DFT (PBE) run on BaYCo2O5 [P4/mmm] finished: magnetization M = 0.00 μB per atom
DFT (PBE) run on Pu2Tc3Ru3B4 [P6/mmm] finished: magnetization M = 0.69 μB per atom